Simulation summary

MgLi5 in P-62m (on the lattice of MgSn5) was studied in HSE06 (remark: without LO-TO splitting), where its highest-frequency Γ mode without LO–TO splitting equals 227 cm-1.

TaNiAl in Imma (on the lattice of TaAgAl) was studied in r2SCAN (remark: without LO-TO splitting), where its highest-frequency Γ mode without LO–TO splitting equals 437 cm-1.

IrNiCuAl3 in P4mm was studied in PBEsol (remark: without LO-TO splitting), where its highest-frequency Γ mode without LO–TO splitting equals 402 cm-1.

Within PET-OMat-S (machine-learned potential), Na6S2Se in I4/mmm, tetragonal (remark: without LO-TO splitting) is found to have a highest-frequency Γ mode without LO–TO splitting of 248 cm-1.

Within LDA, AgSrAs in P6_3/mmc, hexagonal (remark: without LO-TO splitting) is found to have a highest-frequency Γ mode without LO–TO splitting of 192 cm-1.

ordered Sn0.25Si0.75 in Pmmn, orthorhombic (on the lattice of GeSi3) was studied in r2SCAN (remark: without LO-TO splitting), where its highest-frequency Γ mode without LO–TO splitting equals 571 cm-1.

Within PBEsol, LuSbO4 in P2_1/c, monoclinic (remark: without LO-TO splitting) is found to have a highest-frequency Γ mode without LO–TO splitting of 727 cm-1.

Within PBEsol, Fe2LaGe2 in I4/mmm, tetragonal (-0.8% uniaxial strain along [100]) (remark: without LO-TO splitting) is found to have a highest-frequency Γ mode without LO–TO splitting of 319 cm-1.

MoCa3O6 in R3, rhombohedral was studied in PBEsol (remark: without LO-TO splitting), where its highest-frequency Γ mode without LO–TO splitting equals 761 cm-1.

Within PBEsol, Fe5Rh in C2/m (remark: without LO-TO splitting) is found to have a highest-frequency Γ mode without LO–TO splitting of 313 cm-1.

Experiment gives unstrained NbYO4 (M fergusonite (monoclinic), C2/c) a highest zone-centre phonon of 815 cm⁻¹ (powder, Raman-active modes only, Raman spectroscopy). Within r2SCAN, tetragonal NbYO4 (+1.5% uniaxial strain along [001], other dimensions held) (remark: without LO-TO splitting) is found to have a highest-frequency Γ mode without LO–TO splitting of 800 cm-1.

Within PBEsol, Ga5N2As2Sb in R3m, rhombohedral (-1% biaxial strain in the (0001) plane) (remark: doubtful: differences from other cells or methods may come from unequal k-meshes, smearings or other settings; without LO-TO splitting) is found to have a highest-frequency Γ mode without LO–TO splitting of 591 cm-1.